Q: What does LAK on r2SCAN geometries give for an O atom (bonded to 2 In and 1 Ga; 2.91 Å from the defect) at an O vacancy holding one H (charge +1; as H on metal; the missing O was bonded to 2 Ga and 1 Zn; nearest metals Ga at 1.7 Å, Ga at 1.9 Å, Zn at 2.3 Å, Ga at 3.6 Å and In at 3.8 Å) in amorphous InGaZnO4 of low density (4.75 g/cm³) (remark: such values missed their lab check; a learned potential made the glass)?
A: The C_Q (e²qQ/h) of ¹⁷O is 4.48 MHz.

Q: What does rev-vdW-DF2 give for an ordered monolayer of the thiol C12H26S (R-SH → RS* + H*, R = dodecyl, H* on a surface anion) on clean Cu₂O(111) surface (4.84 molecules per square nanometre, with 3 in the computational cell) (remark: not checked against measurements; a non-stoichiometric surface may be more stable; the molecules pull a cation off the surface, and may etch it)?
A: The average reaction energy per adsorbate (uncoated surface and gas as reference, negative = favourable) is -2.55 eV and the reaction energy per unit area relative to the uncoated surface and gas-phase molecules (negative = favorable) is -12.4 eV/nm².

Q: What does a collision-limit estimate on ωB97M-V//PBE0-D3(BJ) give for the gas-phase reaction LaCp2(OH) → LaCp2 + OH (remark: not checked against measurements)?
A: The log10 of an upper bound on the high-pressure rate constant in s⁻¹ at 200 °C is -42.1, the log10 of an upper bound on the high-pressure rate constant in s⁻¹ at 300 °C is -31.9 and the log10 of an upper bound on the high-pressure rate constant in s⁻¹ at 400 °C is -24.8.

Q: What does HSE06 on r2SCAN geometries give for an O atom (bonded to 1 In and 3 Zn at 1.94 to 2.25 Å) in amorphous oxide of In and Zn in the atomic ratio 2:1 (defect-free, melt-quenched sample 2) (remark: such values missed their lab check; a learned potential made the glass)?
A: The C_Q (e²qQ/h) of ¹⁷O is 1.99 MHz.

Q: What does harmonic transition-state theory on rev-vdW-DF2 give for the reaction SiHCH₂CHCH₂* → CH₂CHCH₂* + SiH* on Si-terminated IrSi(011) (axes b < a < c) (remark: this method missed its lab check on barriers)?
A: The log10 of the forward rate constant in s⁻¹ at 200 °C is 7.1, the log10 of the forward rate constant in s⁻¹ at 300 °C is 8.4, the log10 of the forward rate constant in s⁻¹ at 400 °C is 9.3 and the log10 of the reverse rate coefficient in s⁻¹ per surface site at 300 °C, for unit coverages of the reacting species is 9.0.

Task: estimate the PBE0-D3(BJ)/SMD//B3LYP-D4 with 12 explicit outer waters result for the aqueous equilibrium [In(H2O)6]³⁺ + H2NSO3⁻ ⇌ [In(H2NSO3)(H2O)5]²⁺ + H2O (ligand, in any protonation state: sulfamate) (remark: the same calculation in ωB97M-V/SMD missed its lab check; the method's mean absolute error on like measurements is 2.2 log units).
Answer: log10 of the stability constant at 25 °C 0.5

Q: What does optB88-vdW//rev-vdW-DF2 give for Rh(C2H4)2(acac) adsorbed on Rh(111) (acac: acetylacetonate) (remark: the same calculation in rev-vdW-DF2 missed its lab check)?
A: The adsorption energy ΔE_ads (exothermic negative) is -2.48 eV and the ΔEf [Rh(s), CH₄(g), H₂O(g), H₂(g) reference] is 7.36 eV.

Q: What does r2SCAN+rVV10//rev-vdW-DF2 give for SiN(C(CH₃)(NCH₃))(CH₃) at the Si-terminated CoSi₂ (111) surface (remark: the same calculation in rev-vdW-DF2 missed its lab check)?
A: The ΔE_form (ref. CH₄(g), NH₃(g), SiH₄(g), H₂(g)) is 2.47 eV.

Q: What does r²SCAN give for an N vacancy close to the Si₃N₄/GaN interface for the two polar orientations of GaN (3.9 Å into the GaN from interface 1 (Ga-face (0001) GaN against Si₃N₄), site bonded to 4 Ga) (remark: one site in one model; the same calculation in HSE06 missed its lab check)?
A: The thermodynamic charge transition level ε(+1/0) referenced to the GaN valence band maximum is 2.16 eV.

Q: What does r2SCAN+rVV10 give for the reaction NH3(g) → N(surface) + 3/2 H2(g) on initially bare Cu(111), after adsorbing 6.1 N per nm² (0.66 nm² cell) (remark: this method missed its lab check; a rebuilt layer, which a real surface needn't reach)?
A: The mean differential reaction energy over the range from zero to this coverage is 2.01 eV.

Q: What does HSE06 give for F at an interstitial site (Fᵢ) in AsGeSe [Pnna, No. 52]?
A: The shortest F–As bond length, q = +1 is 1.75 Å and the shortest F–Ge bond length, q = -1 is 1.90 Å.

Task: estimate the ωB97M-V//r2SCAN+rVV10 result for the reaction Ru(tmm)(CO)3 → Ru(tmm)(CO)2* + CO (Ru(tmm)(CO)3 = tricarbonyl(trimethylenemethane)ruthenium) at a full inhibitor layer of trimethoxy(propyl)silane (bound by Si(nPr)(OMe)3 + H* → SiC5H13O2* + CH4O; 2.5 per nm²) on a-HfO₂ slab with 6.7 surface OH per nm² (supercell area of 1.19 nm²) (remark: not checked against measurements; from a constrained structure, not a true saddle; one patch of a glass that a learned potential made).
Answer: ΔE‡ relative to the separated reactants 4.51 eV, surface reaction barrier starting from the adsorbed state 5.10 eV and ΔETS, inhibited minus uninhibited surface, each at its best site 3.80 eV